We ran RPBE on CO/H(1 ML, fcc)/Ru(0001) (0.99 intact molecules per nm²) and found that its shortest interfacial C-Ru bond, adsorbate C to substrate Ru is 1.85 Å.